Task: estimate the rev-vdW-DF2 result for the reaction Al(CH3CH(CH2)CH3)3I* → Al(CH3CH(CH2)CH3)2I* + CH3CH(CH2)CH3* on Al-terminated D023-ZrAl3(110) (remark: this method puts whole depositions too far uphill; an adsorbate has partly split).
Answer: reaction energy (each species adsorbed separately) -0.35 eV

Task: estimate the RPBE//rev-vdW-DF2 result for CH3(ads) → CH2(ads) + H(ads) on the Ir(100) surface (remark: not checked against measurements).
Answer: reaction energy (each species adsorbed separately) -0.36 eV